Computed values

r2SCAN gives MgPtSn₂ (P2₁/m) an absorption of a small sphere in water (400 to 700 nm) of 12 μm²/μm³ and an absorption of a small sphere in water (700 to 1350 nm) of 3.9 μm²/μm³.
r2SCAN predicts that CrPt₁₂Cu₃ (P4/mmm) has a states at the Fermi level of 0.91 per eV per atom.